{"formula": "clean (0001) surface of ruthenium", "case": "tetrakis(ethylmethylamido)hafnium adsorbed on a full inhibitor layer of butanal (bound by butanal → C4H7O* + ½ H2; 3.8 per nm²), less one molecule per cell,, 1.57 nm² cell", "xc": "transition-state theory on optB88-vdW//r2SCAN+rVV10", "remark": "not checked against measurements; with estimated vibrations", "Arrhenius desorption activation energy of the intact molecule at 250 °C [eV]": 1.25, "150 °C rate constant for desorption as the intact molecule, as log10(k/s⁻¹)": 5.5, "250 °C rate constant for desorption as the intact molecule, as log10(k/s⁻¹)": 8.4, "350 °C rate constant for desorption as the intact molecule, as log10(k/s⁻¹)": 10.3}
{"formula": "clean (110) surface of molybdenum", "case": "p-toluidine adsorbed, 1.12 nm² cell", "xc": "transition-state theory on r2SCAN+rVV10", "Arrhenius desorption activation energy of the intact molecule at 250 °C [eV]": 3.57, "log10 of the prefactor of molecular desorption in s⁻¹ at 250 °C": 20.1, "150 °C rate constant for desorption as the intact molecule, as log10(k/s⁻¹)": -22.5, "250 °C rate constant for desorption as the intact molecule, as log10(k/s⁻¹)": -14.3, "350 °C rate constant for desorption as the intact molecule, as log10(k/s⁻¹)": -8.8, "450 °C rate constant for desorption as the intact molecule, as log10(k/s⁻¹)": -4.9}
{"formula": "a-Al2O3 slab with 7.2 surface OH per nm²", "case": "B2H6 adsorbed, 1.11 nm² cell", "xc": "transition-state theory on rev-vdW-DF2//r2SCAN+rVV10", "remark": "not checked against measurements; includes a surface proton's move; one patch of a glass that a learned potential made; the slab has a lower form", "Arrhenius desorption activation energy of the intact molecule at 250 °C [eV]": 0.33, "150 °C rate constant for desorption as the intact molecule, as log10(k/s⁻¹)": 11.2, "250 °C rate constant for desorption as the intact molecule, as log10(k/s⁻¹)": 11.9, "350 °C rate constant for desorption as the intact molecule, as log10(k/s⁻¹)": 12.4, "450 °C rate constant for desorption as the intact molecule, as log10(k/s⁻¹)": 12.8}
{"formula": "clean TiN(100) surface", "case": "MoF6 adsorbed on a full inhibitor layer of 3-hexyne (bound by hexyne → C6H9* + ½ H2; 2.8 per nm²), 1.78 nm² cell", "xc": "transition-state theory on rev-vdW-DF2//r2SCAN+rVV10", "remark": "not checked against measurements; its electronic state is in doubt; with estimated vibrations", "Arrhenius desorption activation energy of the intact molecule at 400 °C [eV]": 2.63, "250 °C rate constant for desorption as the intact molecule, as log10(k/s⁻¹)": -8.6, "400 °C rate constant for desorption as the intact molecule, as log10(k/s⁻¹)": -2.9, "550 °C rate constant for desorption as the intact molecule, as log10(k/s⁻¹)": 0.7}
{"formula": "amorphous SiO2 with 4.1 OH per nm²", "case": "bis(acetylacetonato)dicarbonylruthenium adsorbed on a full inhibitor layer of bis(dimethylamino)dimethylsilane (bound by SiMe2(NMe2)2 + H* → SiC4H12N* + C2H7N; 2.1 per nm²), less one molecule per cell,, 1.45 nm² cell", "xc": "transition-state theory on r2SCAN+rVV10", "remark": "not checked against measurements; one patch of a glass that a learned potential made; the reference layer relaxed to a lower form; the slab has a lower form; with estimated vibrations", "Arrhenius desorption activation energy of the intact molecule at 250 °C [eV]": 0.97, "log10 of the prefactor of molecular desorption in s⁻¹ at 250 °C": 18.7, "150 °C rate constant for desorption as the intact molecule, as log10(k/s⁻¹)": 7.2, "250 °C rate constant for desorption as the intact molecule, as log10(k/s⁻¹)": 9.4, "350 °C rate constant for desorption as the intact molecule, as log10(k/s⁻¹)": 10.9}
{"formula": "bare Cu(111)", "case": "bis(ethylcyclopentadienyl)ruthenium adsorbed on a full inhibitor layer of methanesulfonic acid (bound by MeSO3H → CH3SO3* + ½ H2; 5.4 per nm²), 1.48 nm² cell", "xc": "transition-state theory on r2SCAN+rVV10", "remark": "not checked against measurements; the reference layer relaxed to a lower form; with estimated vibrations", "Arrhenius desorption activation energy of the intact molecule at 250 °C [eV]": 0.55, "log10 of the prefactor of molecular desorption in s⁻¹ at 250 °C": 18.2, "150 °C rate constant for desorption as the intact molecule, as log10(k/s⁻¹)": 11.7, "250 °C rate constant for desorption as the intact molecule, as log10(k/s⁻¹)": 13.0}
{"formula": "a-HfO2 slab with 6.7 surface OH per nm²", "case": "HfCl4 adsorbed on a full inhibitor layer of acetic acid (bound by AcOH + OH* → C2H3O2* + H2O; 6.7 per nm²), 1.19 nm² cell", "xc": "transition-state theory on optB88-vdW//r2SCAN+rVV10", "remark": "not checked against measurements; one patch of a glass that a learned potential made; with estimated vibrations", "Arrhenius desorption activation energy of the intact molecule at 250 °C [eV]": 1.45, "150 °C rate constant for desorption as the intact molecule, as log10(k/s⁻¹)": 1.4, "250 °C rate constant for desorption as the intact molecule, as log10(k/s⁻¹)": 4.7, "350 °C rate constant for desorption as the intact molecule, as log10(k/s⁻¹)": 6.9}
{"formula": "amorphous Si3N4 with 4.3 NH2 and 4.3 NH per 100 Å² of surface", "case": "Mo(CO)6 adsorbed on a full inhibitor layer of butanal (bound by butanal → C4H8O*; 0.9 per nm²), 1.16 nm² cell", "xc": "transition-state theory on HSE06-D3(BJ)//r2SCAN+rVV10", "remark": "not checked against measurements; one patch of a glass that a learned potential made; the slab has a lower form; with estimated vibrations", "Arrhenius desorption activation energy of the intact molecule at 250 °C [eV]": 0.58, "150 °C rate constant for desorption as the intact molecule, as log10(k/s⁻¹)": 9.5, "250 °C rate constant for desorption as the intact molecule, as log10(k/s⁻¹)": 10.8, "350 °C rate constant for desorption as the intact molecule, as log10(k/s⁻¹)": 11.7}
{"formula": "clean (0001) surface of cobalt", "case": "tricarbonyl(trimethylenemethane)ruthenium adsorbed on a full inhibitor layer of acetylacetone (enol) (bound by Hacac → C5H7O2* + ½ H2; 2.7 per nm²), less one molecule per cell,, 1.47 nm² cell", "xc": "transition-state theory on rev-vdW-DF2//r2SCAN+rVV10", "remark": "not checked against measurements; the inhibitors move aside, over an unknown barrier; with estimated vibrations", "Arrhenius desorption activation energy of the intact molecule at 250 °C [eV]": 2.21, "150 °C rate constant for desorption as the intact molecule, as log10(k/s⁻¹)": -8.1, "250 °C rate constant for desorption as the intact molecule, as log10(k/s⁻¹)": -3.1, "350 °C rate constant for desorption as the intact molecule, as log10(k/s⁻¹)": 0.3}
{"formula": "clean (110) surface of tungsten", "case": "WCl5 adsorbed on a full inhibitor layer of acetylacetone (enol) (bound by Hacac → C5H7O2* + ½ H2; 2.7 per nm²), less one molecule per cell,, 1.48 nm² cell", "xc": "transition-state theory on r2SCAN+rVV10", "remark": "not checked against measurements; with estimated vibrations", "Arrhenius desorption activation energy of the intact molecule at 400 °C [eV]": 6.00, "log10 of the prefactor of molecular desorption in s⁻¹ at 400 °C": 17.6, "250 °C rate constant for desorption as the intact molecule, as log10(k/s⁻¹)": -40.3, "400 °C rate constant for desorption as the intact molecule, as log10(k/s⁻¹)": -27.4, "550 °C rate constant for desorption as the intact molecule, as log10(k/s⁻¹)": -19.2}
{"formula": "OH-covered wurtzite CoO(0001) (5.7 bridging OH/nm²) as a model for the native oxide on Co", "case": "bis(ethylcyclopentadienyl)ruthenium adsorbed, 1.40 nm² cell", "xc": "transition-state theory on rev-vdW-DF2//r2SCAN+rVV10", "remark": "not checked against measurements; this method nearly closes the oxide's gap", "Arrhenius desorption activation energy of the intact molecule at 250 °C [eV]": 0.69, "150 °C rate constant for desorption as the intact molecule, as log10(k/s⁻¹)": 9.2, "250 °C rate constant for desorption as the intact molecule, as log10(k/s⁻¹)": 10.8, "350 °C rate constant for desorption as the intact molecule, as log10(k/s⁻¹)": 11.9, "450 °C rate constant for desorption as the intact molecule, as log10(k/s⁻¹)": 12.6}
{"formula": "pristine NiSi(010) in the Pnma setting, where b is the smallest lattice parameter", "case": "(dimethylamino)trimethylsilane adsorbed, 1.13 nm² cell", "xc": "transition-state theory on optB88-vdW//r2SCAN+rVV10", "remark": "not checked against measurements; the slab has a lower form", "Arrhenius desorption activation energy of the intact molecule at 250 °C [eV]": 1.24, "150 °C rate constant for desorption as the intact molecule, as log10(k/s⁻¹)": 4.4, "250 °C rate constant for desorption as the intact molecule, as log10(k/s⁻¹)": 7.2, "350 °C rate constant for desorption as the intact molecule, as log10(k/s⁻¹)": 9.1, "450 °C rate constant for desorption as the intact molecule, as log10(k/s⁻¹)": 10.5}